Simulation summary

niobium telluride (Nb2Te9) in P-1, No. 2 was studied in r2SCAN+rVV10, where its hole mass 11° off [011] equals 1.6 m0, its hole mass 23° off [10−1] equals 3.8 m0 and its hole mass 8° off [1−11] equals 4.4 m0.